1. NiCr2O7 [P21/c]: r2SCAN+U compression modulus 21 GPa
2. rhombohedral Sn2Ba6NBr [#148]: r2SCAN compression modulus 28 GPa
3. Li2PdGa [F-43m]: r2SCAN compression modulus 75 GPa
4. rhombohedral Mo7V3Se18 [#166]: r2SCAN compression modulus 51 GPa
5. tetragonal Al2GaTlAs4 [#82]: r2SCAN+rVV10 compression modulus 69 GPa
6. Li5AgTa2Te8 [P-42m]: r2SCAN compression modulus 9 GPa
7. trigonal InAg3Mg2 [#164]: r2SCAN compression modulus 77 GPa
8. orthorhombic Ge4Se [#71]: r2SCAN compression modulus 43 GPa